Q: What does DFT-r2SCAN give for Ag5Cr2F12 in C2/m, #12?
A: The density is 5.32 g/cm3, the energy relative to the most stable decomposition products is 53 meV per atom and the E_coh per atom is 3.66 eV/atom.

Q: What does r2SCAN+rVV10 give for Cu2ZnSiS4 in Pmn21?
A: The density is 4.09 g/cm3, the energy relative to the most stable decomposition products is -16 meV per atom and the E_coh per atom is 4.06 eV/atom.
Experiment gives it a density of 3.94 g/cm³ (orthorhombic wurtz-stannite, observed).

Task: estimate the DFT-r2SCAN result for BiSc4Te3 in R-3m, #166.
Answer: density 6.18 g/cm3, energy relative to the most stable decomposition products 62 meV per atom, E_coh per atom 4.32 eV/atom and density of states at the Fermi energy 0.63 per eV per atom

Q: What does r2SCAN+D4 give for 2H-WSe2 in P63/mmc?
A: The density is 9.09 g/cm3 and the energy relative to the most stable decomposition products is -617 meV per atom.
In experiments on WSe2 (P63/mmc), the density is 9 g/cm³ (hexagonal).

Task: estimate the r2SCAN+rVV10 result for NbFeGe in P-62m, #189.
Answer: density 8.44 g/cm3, energy relative to the most stable decomposition products 16 meV per atom, E_coh per atom 5.62 eV/atom and density of states at the Fermi energy 0.51 per eV per atom

Q: What does DFT-r2SCAN give for SrNi2P4 in Fddd, #70?
A: The density is 4.68 g/cm3, the energy relative to the most stable decomposition products is -26 meV per atom, the E_coh per atom is 4.25 eV/atom and the density of states at the Fermi energy is 0.34 per eV per atom.

Task: estimate the DFT-r2SCAN result for Ti6CN2 in P42/mnm, #136.
Answer: density 4.82 g/cm3, energy relative to the most stable decomposition products -3 meV per atom, E_coh per atom 6.26 eV/atom and density of states at the Fermi energy 0.47 per eV per atom

Q: What does DFT-r2SCAN give for ZrV3O9 in C2/c, #15?
A: The density is 2.92 g/cm3, the energy relative to the most stable decomposition products is 45 meV per atom and the E_coh per atom is 6.27 eV/atom.

Q: What does DFT-r2SCAN give for Ca5Al2Bi6 in Pbam, #55?
A: The density is 6.20 g/cm3, the energy relative to the most stable decomposition products is -4 meV per atom, the E_coh per atom is 3.16 eV/atom and the density of states at the Fermi energy is 0.18 per eV per atom.

Task: estimate the r2SCAN+rVV10 result for Th4AlGe in I422.
Answer: density 10.26 g/cm3, energy relative to the most stable decomposition products 9 meV per atom, E_coh per atom 5.97 eV/atom and density of states at the Fermi energy 0.88 per eV per atom

Task: estimate the DFT-r2SCAN result for Ti2Pd2Au in Cmcm, #63.
Answer: density 10.56 g/cm3, energy relative to the most stable decomposition products 22 meV per atom, E_coh per atom 4.76 eV/atom and density of states at the Fermi energy 0.54 per eV per atom

Q: What does r2SCAN+rVV10 give for Cu2HgSnTe2S2 in C2, #5?
A: The density is 6.33 g/cm3, the energy relative to the most stable decomposition products is 53 meV per atom and the E_coh per atom is 3.21 eV/atom.